Simulation summary

At the r²SCAN level, a Ca$_\text{Hf}$-H$_\text{i}$ pair in monoclinic hafnium(IV) oxide (P2$_1$/c) (charge -1, atom: O with 3 Hf at 2.09 to 2.20 Å and 1 Ca at 2.29 Å, 2.3 Å from the defect) shows a ground-state q$_{Bader}$(O) of -1.35 e and a change in O Bader charge relative to the perfect crystal of 0.00 e.